DFT results

At the r2SCAN meta-GGA level, disodium hexasulfide (No. 14) shows a conduction-band density-of-states effective mass of 0.94 m₀, a Nc at 300 K of 2.3e+19 cm⁻³, an energy separation between the two lowest conduction bands of 0.78 eV, a hole effective mass of 1.3 m₀, a hole density-of-states effective mass of 1.3 m₀ and an effective valence band density of states (300 K) of 3.8e+19 cm⁻³.
According to r2SCAN + SOC, Ba2As6O11 (No. 1) has a valence-band spin splitting Δv of 0.00 meV and a magnitude of the conduction-band spin splitting of 8 meV.
At the r2SCAN meta-GGA level, MnCo3Si4 (No. 146) shows a log-log slope of magnetic moment versus volume of 0.76 and an inverse volume compressibility of 228 GPa.
According to r2SCAN meta-GGA, Ti2ReHg (No. 123) has a reflectance dip wavelength of 560 nm and a reflectance R(λ_dip) of 47 %.
At the r2SCAN+rVV10 level, DyAgTe2 (No. 113) shows an average Bader charge of Ag of 0.12 e, an average Bader charge of Dy of 1.77 e and an average Bader charge of Te of -0.94 e.
At the HSE06 hybrid DFT level, Rb3SrMn2F9 (No. 164) shows a theoretical band-gap energy of 5.15 eV.
At the r2SCAN+rVV10 shifted to the HSE06 gap level, GaPSe4 (No. 20) shows a static refractive index n(0) of 2.72, a high-frequency dielectric constant of 7.39, an index of refraction n for 589 nm light of 3.01, a birefringence Δn at long wavelengths of 0.084, an optical birefringence at 589 nm of 0.129 and a direct-transition absorption onset at α = 1 × 10⁴ cm⁻¹ of 2.48 eV.
According to r2SCAN meta-GGA, Th2NpN5 (C2/c) has a per-atom electron population of the occupied Th(6d) states of 1.7, a normalized first moment of the occupied Th 6d projected density of states about the VBM of -2.87 eV, a per-atom electron population of the occupied Th(5f) states of 0.6, a normalized first moment of the occupied Th 5f projected density of states about the VBM of -1.65 eV, a per-atom electron population of the occupied Np(6d) states of 1.9 and a normalized first moment of the occupied Np 6d projected density of states about the VBM of -3.27 eV.
According to r2SCAN+U+rVV10, CsCoAsCl6 (No. 5) has an effective valence band density of states (300 K) of 2.4e+20 cm⁻³, a ΔE to next VB (same spin) of 0.56 eV and an energy spacing ΔE between the α- and β-spin valence-band tops of 0.16 eV.
According to r2SCAN meta-GGA, YbFe2P2 (I4/mmm) has a per-atom electron population of the occupied Yb(5d) states of 2.2, a per-atom electron population of the occupied Yb(4f) states of 13.7, an Yb 4f-band center vs. EF (occupied states) of -0.45 eV, a per-atom electron population of the occupied Fe(3d) states of 7.1, a Fe 3d-band center vs. EF (occupied states) of -2.11 eV and a per-atom electron population of the occupied P(3p) states of 3.5.
At the r2SCAN meta-GGA level, CuV3(PO4)6 (No. 146) shows a B/G of 1.40, a longitudinal sound velocity of 6.40 km/s, a S-wave velocity VS of 3.87 km/s, a mean sound speed of 4.28 km/s, a θD of 551 K and a minimum lattice thermal conductivity of 1.5 W m⁻¹ K⁻¹.
At the r2SCAN meta-GGA level, Sr4GaGe3 (No. 25) shows a per-atom electron population of the occupied Ge(4p) states of 3.6 and a Ge 4p-band center vs. EF (occupied states) of -2.06 eV.
According to r2SCAN meta-GGA, Ca2AuSn2 (C2/m) has an avg. Bader vol. (Ca) of 15.3 Å3, an avg. Bader vol. (Au) of 31.3 Å3 and an avg. Bader vol. (Sn) of 35.3 Å3.
At the r2SCAN meta-GGA level, SrMgAl3 (No. 119) shows a G of 41.4 GPa, a Young's modulus of elasticity of 98.0 GPa, a Poisson's ratio (μ) of 0.18, a mass density of 2.72 g/cm³, an inverse volume compressibility of 51.2 GPa and a universal anisotropic index of 0.15.
At the r2SCAN meta-GGA level, Ba3NpP2N6 (No. 164) shows an energy above hull (E_hull) of 86 meV/atom, an atomisation energy per atom of 4.97 eV/atom, a mass density of 6.29 g/cm³ and an E_form (SOC) of -1.152 eV/atom.
According to HSE06 hybrid DFT, Ta2NiSe4S2 (No. 12) has a theoretical band-gap energy (incl. SOC) of 0.00 eV.